DFT results

Q: What does DFT (LDA) give for the (100) surface of CaHOF in Pmn21 (8.8 Å film)?
A: The E$_{vac}$ − E$_{CBM}$ is 1.8 eV.